Computed values

r²SCAN+rVV10+SOC predicts that CdNa2SiSeTe3 (Cm, no. 8) has a mean electron mass of 0.19 electron masses. DFT (PBEsol) gives Ag2PdF3Br (Amm2) a mean electron mass of 0.80 electron masses.